Calculated properties

compound, symmetry, theory, result, expt.
BiSb₃S₄O₄, "Amm2, orthorhombic", MACE-MPA-0 (machine-learned potential), highest Gamma-point phonon wavenumber of the calculated cell 514.3 cm-1, -
rocksalt TiN, -, LDA, highest Gamma-point phonon wavenumber of the calculated cell 580.5 cm-1; Poisson's ratio (Voigt–Reuss–Hill average) 0.224; vL (polycrystal) 10.38 km s⁻¹; isotropic aggregate VS 6.191 km s⁻¹; θD from elastic constants 977.0 K, "Poisson's ratio = 0.25, longitudinal speed of sound = 9.4 km/s (Brillouin scattering), transverse speed of sound = 5.72 km/s (Brillouin scattering), Debye temperature = 636 K (B1, calorimetric, computed per mole of metal atoms only, low-temperature specific heat)"
CdHgZn2Te3Se, Cm, HSE06, "highest Gamma-point phonon wavenumber of the calculated cell 189.9 cm-1; E_mix (ref. CdHgZn₂Te₄ and CdHgZn₂Se₄, both Cm) 10.46 meV per atom", -
Nb₂ScYO₈, "I4̄, tetragonal", PBEsol, highest Gamma-point phonon wavenumber of the calculated cell 777.5 cm-1, -
CaInAlCl4F2, C2, r2SCAN, "highest Gamma-point phonon wavenumber of the calculated cell 671.5 cm-1; E_mix (ref. CaInAlF₆ and CaInAlCl₆, both P312) -21.64 meV per atom", -
ZnCdSe2, Cm, PBEsol, highest Gamma-point phonon wavenumber of the calculated cell 209.8 cm-1, -
AuNaF₄, "C2/m, monoclinic", PBEsol, highest Gamma-point phonon wavenumber of the calculated cell 587.9 cm-1, -
Sn₄SrSe₂S₃, "Imm2, orthorhombic", r2SCAN, highest Gamma-point phonon wavenumber of the calculated cell 225.6 cm-1, -
SrPbO3, I4/mcm, MACE-MPA-0 (machine-learned potential), highest Gamma-point phonon wavenumber of the calculated cell 639.8 cm-1, -
Co₅Nb, "Cmmm, orthorhombic", MACE-MPA-0 (machine-learned potential), highest Gamma-point phonon wavenumber of the calculated cell 235.4 cm-1, -
tetragonal scheelite NbLuO₄, -, HSE06, highest Gamma-point phonon wavenumber of the calculated cell 819.8 cm-1, -
RbH, "P6₃/mmc, hexagonal", r2SCAN, highest Gamma-point phonon wavenumber of the calculated cell 784.5 cm-1, -
LiNa₃Cs₂P₂, "Pm, monoclinic", HSE06, highest Gamma-point phonon wavenumber of the calculated cell 310.3 cm-1, -
CsPSO₂, "Immm, orthorhombic", r2SCAN, highest Gamma-point phonon wavenumber of the calculated cell 1236 cm-1, -
rock-salt YAs, Fm-3m, PBEsol, highest Gamma-point phonon wavenumber of the calculated cell 202.6 cm-1, -
HfAg₂Br₂Cl₄, "C2/m, monoclinic", HSE06+D3, "highest Gamma-point phonon wavenumber of the calculated cell 306.9 cm-1; E_mix (ref. Ag₂HfCl₆ and Ag₂HfBr₆, both P3̄1m) -2.148 meV per atom", -
CdMgSe₂, "Pmmn, orthorhombic", r2SCAN, highest Gamma-point phonon wavenumber of the calculated cell 223.8 cm-1, -
GaHgCdCsSe₄, "C2, monoclinic", SevenNet-0 (machine-learned potential), highest Gamma-point phonon wavenumber of the calculated cell 221.9 cm-1, -
AlGaMgSeS₂Te, "P1, triclinic", N12, "highest Gamma-point phonon wavenumber of the calculated cell 436.2 cm-1; E_mix (ref. MgGaAlSe₃Te and MgGaAlS₃Te, both P1) 2.897 meV per atom", -
Hf₄Se₄Te₃S, "P3m1, trigonal", rVV10, "highest Gamma-point phonon wavenumber of the calculated cell 269.1 cm-1; E_mix (ref. HfSeTe and HfSeS, both P3m1) 6.057 meV per atom", -
TaAlPb₂O₆, "Fm3̄m, cubic", PBEsol, highest Gamma-point phonon wavenumber of the calculated cell 826.1 cm-1; Poisson's ratio (Voigt–Reuss–Hill average) 0.279; vL (polycrystal) 5.665 km s⁻¹; isotropic aggregate VS 3.138 km s⁻¹; θD from elastic constants 454.5 K, -
IrTeS2, C2/m, PET-OMAD-S (machine-learned potential), highest Gamma-point phonon wavenumber of the calculated cell 392.0 cm-1, -
Sr4Au, P2/m, PET-OMat-S (machine-learned potential), highest Gamma-point phonon wavenumber of the calculated cell 112.0 cm-1, -
Sc3Ni6ZnIn2, Immm, r2SCAN, "highest Gamma-point phonon wavenumber of the calculated cell 265.1 cm-1; E_mix (ref. ScNi₂In and ScNi₂Zn, both Fm3̄m) 7.294 meV per atom", -